Calculated properties

NbWCN (space group P3m1, No. 156); DFT-r2SCAN; D(E) averaged from about 0.2 eV below to about 0.2 eV above E_F: 0.106 states/eV per atom; orientationally averaged unscreened plasma frequency: 1.801 eV; in-plane Drude plasma frequency: 1.936 eV; c-axis Drude plasma frequency: 1.494 eV; mean ρ_0 × λ over crystal directions: 56.76 10⁻¹⁶ Ω m²; (ρλ)_ab: 50.74 10⁻¹⁶ Ω m²
W3Ag (space group Pm-3m, No. 221); revTPSS; D(E) averaged from about 0.2 eV below to about 0.2 eV above E_F: 0.554 states/eV per atom; average electron speed at the Fermi level: 6.269 10⁵ m/s